Computed values

At the r2SCAN+D4 level, tetragonal NH4I shows a volume of 13.5 Å³ per atom. At the r²SCAN level, BaPt2Ge2 [P4/nmm] shows a net magnetization of 0.00 μB per atom. According to optB86b-vdW, PbGeBr2Cl2 [No. 6] has a calculated band-gap energy of 2.62 eV. According to HSE06, AcTaO4 [No. 14] has a calculated direct gap E_g^dir of 5.13 eV. As measured, PbS (Fm-3m) has a formation enthalpy of -98.32 kJ/mol (single crystal, 298.15 K). At the r²SCAN level, PbS (lead sulfide) [No. 194] shows a formation energy from the elements of -0.61 eV atom⁻¹. At the r²SCAN level, CrOsAs4 [No. 10] shows a mass density of 8.65 g/cm³, a formation energy with respect to competing phases of 33 meV atom⁻¹ and an atomisation energy per atom of 4.09 eV atom⁻¹. According to HSE06, on the structure from r2SCAN, of the electrons alone, at long wavelengths, Zn(H2PO2)2 [Pmma] has an optical birefringence from the HSE06 hybrid functional of 0.003 and a refractive index n (HSE06) of 1.591. According to r2SCAN+U, cavoite (CaV3O7) has a calculated band-gap energy of 2.32 eV. According to RPBE against the same mixture, CaLaRh2P2 [No. 44] (compare: mixture) has a RPBE energy relative to the mixture of competing phases of 29 meV atom⁻¹. At the r2SCAN+rVV10 level, Ag2MnHfSe4 [No. 6] shows a calculated direct gap E_g^dir of 0.78 eV. At the Boltzmann equation in r2SCAN level, La2O2BrCl [No. 99] shows a r2SCAN BTE coherent share of κ_lat at 300 K of 3 %, an average κ_L (r2SCAN, 300 K) of 4.04 W/m·K, a κ_L,max/κ_L,min at 300 K (r2SCAN, BTE) of 4.45, a smallest eigenvalue of the κ_L tensor at 300 K (r2SCAN-BTE) of 1.22 W/m·K and an average relative linewidth ⟨Γ/ω⟩ at 300 K from the r2SCAN phonon Boltzmann equation of 2.0 %. At the r²SCAN level, CaInGa [No. 186] shows a net magnetization of 0.00 μB per atom.